First-principles data

formula; space group; system; theory; remark; result
3C-SiC; No. 216; Y atom occupying a Si lattice site (YSi), charge state +1, 2 unpaired electrons, free-carrier scattering neglected, defect concentration 1 × 10²⁰ cm⁻³; PBEsol (partly with r2SCAN force constants) + T-matrix and Boltzmann transport; "the same calculation in r2SCAN missed its lab check on dopants that give free carriers; the defect's scattering is probably a little low; leaves out scattering by the defect's spin or reorientation; may not be converged in the phonon mesh; from a small supercell, whose images affect the defect strongly"; "phonon thermal conductivity kph at 300 K for a Casimir length of 20 nm 28.3 W/mK; phonon thermal conductivity kph at 300 K for a Casimir length of 100 nm 58.5 W/mK; phonon thermal conductivity kph at 300 K for a Casimir length of 1000 nm 86.9 W/mK"
wurtzite ZnO; P63mc; Cr on Zn's site, charge +1, 3 unpaired electrons, no free-carrier scattering, 1e20 defects/cm³; r2SCAN + T-matrix and Boltzmann transport; "this method missed its lab check on dopants that give free carriers; the defect's scattering is probably a little low; leaves out scattering by the defect's spin or reorientation"; "phonon thermal conductivity normal to the c-axis at 300 K 32.6 W/mK; phonon thermal conductivity parallel to the c-axis at T = 300 K 37.2 W/mK"
InN; -; C atom occupying an In lattice site (CIn), 1E20 defects/cm3 of charge +1, C relaxes away from the ideal site, no phonon scattering by carriers, direction-averaged; HSE06 (partly with r2SCAN force constants) + T-matrix and Boltzmann transport; "the same calculation in r2SCAN missed its lab check on dopants that give free carriers; the defect's scattering is probably a little low; from a small supercell, whose images affect the defect strongly; rough, as an atom is too loosely held to be harmonic"; lattice thermal conductivity κL at 300 K including only the force-constant perturbation of the defect 21.0 W/mK
diamond (C); -; substitutional Re (ReC), charge state +1, 2 unpaired electrons, free-carrier scattering neglected; r2SCAN + T-matrix and Boltzmann transport; "this method missed its lab check on dopants that give free carriers; leaves out scattering by the defect's spin or reorientation; rough, as it's largely extrapolated to long waves"; phonon thermal conductivity at 300 K and a defect density of 1 × 10²¹ cm⁻³ 78.1 W/mK
Si; -; substitutional K (KSi), neutral defect with 1 unpaired electron, potassium relaxed off-center; HSE06 (partly with r2SCAN force constants) + T-matrix and Boltzmann transport; "the same calculation in r2SCAN missed its lab check; leaves out scattering by the defect's spin or reorientation; from a small supercell, whose images affect the defect strongly; rough, as an atom is too loosely held to be harmonic"; "lattice thermal conductivity κL (300 K, 1e17 defects/cm³) 173 W/mK; phonon heat conductivity for 1 × 10¹⁸ defects per cubic centimetre at 300 K 163 W/mK; κL at 300 K with 1 × 10¹⁹ defects/cm³ 122 W/mK; lattice heat conductivity for 1 × 10²⁰ defects per cubic centimetre at 300 K 55.0 W/mK"
rutile SnO2; No. 136; Li interstitial (Li_{i}), direction-averaged, q = +1, n_def = 1e20 cm⁻³, carrier-phonon scattering not included; PBEsol (partly with r2SCAN force constants) + T-matrix and Boltzmann transport; "the same calculation in r2SCAN missed its lab check on dopants that give free carriers; the defect's scattering is probably a little low"; "phonon thermal conductivity kph at 300 K for a Casimir length of 20 nm 9.79 W/mK; phonon thermal conductivity kph at 300 K for a Casimir length of 100 nm 17.6 W/mK; phonon thermal conductivity kph at 300 K for a Casimir length of 1000 nm 26.7 W/mK"
AlN; -; Pt interstitial (Pt_{i}), defect charge q = 0, orientation-averaged; r2SCAN + T-matrix and Boltzmann transport; this method missed its lab check; "lattice thermal conductivity κL (300 K, 1e17 defects/cm³) 338 W/mK; phonon heat conductivity for 1 × 10¹⁸ defects per cubic centimetre at 300 K 309 W/mK; κL at 300 K with 1 × 10¹⁹ defects/cm³ 214 W/mK; lattice heat conductivity for 1 × 10²⁰ defects per cubic centimetre at 300 K 75.5 W/mK"
wurtzite GaN; P63mc; Bi on Ga's site, charge +2, no free-carrier scattering, 1e20 defects/cm³, averaged over directions; PBEsol (partly with r2SCAN force constants) + T-matrix and Boltzmann transport; "the same calculation in r2SCAN missed its lab check on dopants that give free carriers; from a small supercell, whose images affect the defect strongly"; lattice thermal conductivity at 300 K with defect scattering from the mass difference only 101 W/mK
bixbyite In2O3; Ia-3; P on O's site, charge +3, P relaxed off the site, like an interstitial beside a vacancy, no free-carrier scattering, 1e20 defects/cm³; r2SCAN + T-matrix and Boltzmann transport; "this method missed its lab check on dopants that give free carriers; the defect's scattering is probably a little low"; "phonon thermal conductivity kph at 300 K for a Casimir length of 20 nm 2.73 W/mK; phonon thermal conductivity kph at 300 K for a Casimir length of 100 nm 3.74 W/mK; phonon thermal conductivity kph at 300 K for a Casimir length of 1000 nm 5.66 W/mK"
MgO; Fm-3m; Hf on Mg's site, charge +1, 1 unpaired electron, no free-carrier scattering, 1e20 defects/cm³; HSE06 (partly with r2SCAN force constants) + T-matrix and Boltzmann transport; "the same calculation in r2SCAN missed its lab check on dopants that give free carriers; the defect's scattering is probably a little low; leaves out scattering by the defect's spin or reorientation"; lattice thermal conductivity κL at 300 K including only the force-constant perturbation of the defect 42.8 W/mK
InP; -; B atom occupying a P lattice site (BP), neutral defect with 2 unpaired electrons; PBEsol (partly with r2SCAN force constants) + T-matrix and Boltzmann transport; "the same calculation in r2SCAN missed its lab check; leaves out scattering by the defect's spin or reorientation; rough, as its electronic state depends on the k-points; sensitive to a small gap between the defect's levels"; "lattice thermal conductivity κL (300 K, 1e17 defects/cm³) 50.9 W/mK; phonon heat conductivity for 1 × 10¹⁸ defects per cubic centimetre at 300 K 49.4 W/mK; κL at 300 K with 1 × 10¹⁹ defects/cm³ 39.8 W/mK; lattice heat conductivity for 1 × 10²⁰ defects per cubic centimetre at 300 K 21.0 W/mK"
β-Ga2O3; C2/m; Fe on Ga's site, octahedral Ga site, charge +1, 2 unpaired electrons, no free-carrier scattering, 1e20 defects/cm³, averaged over directions; r2SCAN + T-matrix and Boltzmann transport; "this method missed its lab check on dopants that give free carriers; the defect's scattering is probably a little low; leaves out scattering by the defect's spin or reorientation; the change in the bonds probably reaches beyond the atoms calculated"; "phonon thermal conductivity kph at 300 K for a Casimir length of 20 nm 5.82 W/mK; phonon thermal conductivity kph at 300 K for a Casimir length of 100 nm 9.56 W/mK; phonon thermal conductivity kph at 300 K for a Casimir length of 1000 nm 14.6 W/mK"
GaSb; -; Co atom occupying a Ga lattice site (CoGa), charge state -1, 3 unpaired electrons, free-carrier scattering neglected, defect concentration 1 × 10²⁰ cm⁻³; r2SCAN + T-matrix and Boltzmann transport; "this method missed its lab check on dopants that give free carriers; leaves out scattering by the defect's spin or reorientation"; lattice thermal conductivity at 300 K with defect scattering from the mass difference only 35.9 W/mK
Ge; -; substitutional Nb (NbGe), charge state +1, off-site Nb (interstitial–vacancy-like), free-carrier scattering neglected, defect concentration 1×10²⁰ cm⁻³; PBEsol (partly with r2SCAN force constants) + T-matrix and Boltzmann transport; "the same calculation in r2SCAN missed its lab check on dopants that give free carriers; rough, as its electronic state depends on the k-points; the host's gap nearly or wholly closes in this functional; rough, as an atom is too loosely held to be harmonic; the force constants are rough; sensitive to a small gap between the defect's levels"; "lattice thermal conductivity at 300 K with defect scattering from the mass difference only 48.6 W/mK; lattice thermal conductivity κL at 300 K including only the force-constant perturbation of the defect 18.0 W/mK"
rhombohedral ZnInGaO4; No. 160; Ca atom occupying a Zn lattice site (CaZn), ordered cell, neutral defect density 1e20 cm⁻³; HSE06 (partly with r2SCAN force constants) + T-matrix and Boltzmann transport; "the same calculation in r2SCAN missed its lab check; the real, disordered material conducts heat much less well"; phonon thermal conductivity parallel to the c-axis at T = 300 K 16.4 W/mK
rutile GeO2; P42/mnm; vacancy on O's site, neutral, 1e20 defects/cm³; r2SCAN + T-matrix and Boltzmann transport; "this method missed its lab check; a lower structure may have been missed; this charge state may not be the stable one"; "phonon thermal conductivity normal to the c-axis at 300 K 30.6 W/mK; phonon thermal conductivity parallel to the c-axis at T = 300 K 49.9 W/mK"